Simulation summary

Pd at the Σ19 (116)[1-10] symmetric tilt grain boundary in bcc Mo (most energetically favourable interstice, solute density of one atom per 0.61 nm²) was studied in r²SCAN (remark: this method missed its lab check), where its segregation energy from a substitutional site in bulk Mo (negative if bound) equals -1.42 eV.